DFT results

With r2SCAN, we obtain for Ti3Mo3Ge2Si [P-62m, No. 189] a lattice constant a of 6.993 angstrom, a lattice parameter c of 3.273 angstrom, a density ρ of 7.245 g/cc, a mean nearest-neighbour (NN) spacing of 2.562 angstrom and a shortest interatomic distance of 2.448 angstrom.
With r2SCAN, we obtain for Zr4AsN2S [P-6m2, No. 187] a lattice constant a of 3.428 angstrom and a lattice parameter c of 12.11 angstrom.
Experiment gives LaAs (Fm-3m) a = 6.125 Å (NaCl type). Calculations on rock-salt LaAs [Fm-3m, No. 225] with r2SCAN yield a lattice constant a of 6.198 angstrom, a density ρ of 5.965 g/cc, a mean nearest-neighbour (NN) spacing of 3.099 angstrom and an average bond length from As to its 6 closest atoms of 3.099 angstrom.
Calculations on arsenic substituting for phosphorus (AsP) (site 3 of 5) in In5Al2P5Sb2 [R3m, No. 160] (6.67% As) with r2SCAN yield a lattice constant a of 4.227 angstrom, a lattice parameter c of 72.84 angstrom, a mean dopant–neighbour distance over the 4 closest atoms of 2.637 angstrom and a per-atom volume change ΔV/V_0 of 0.536 %.
With r2SCAN, we obtain for Hg substituting for Al in AuAlS2 [C2/c] (12.5% Hg) a lattice constant a of 14.57 angstrom, a unit-cell edge length b of 3.623 angstrom, a lattice parameter c of 6.219 angstrom, a mean dopant–neighbour distance over the 6 closest atoms of 2.634 angstrom and a per-atom volume change ΔV/V_0 of 2.932 %.
With r2SCAN, we obtain for TaNbCN [P63mc, No. 186] a lattice constant a of 3.125 angstrom and a lattice parameter c of 10.56 angstrom.
With r2SCAN, we obtain for arsenic substituting for germanium (As_Ge) in ordered ScVGe0.5Si0.5 [P4mm, No. 99] (1 in 4) a lattice constant a of 3.733 angstrom, a lattice parameter c of 7.205 angstrom, a mean dopant–neighbour distance over the 9 closest atoms of 2.701 angstrom and a per-atom volume change ΔV/V_0 of -0.334 %.
With r2SCAN, we obtain for intermetallic MnPd6Bi [P4/mmm, No. 123] a lattice constant a of 4.011 angstrom and a lattice parameter c of 7.977 angstrom.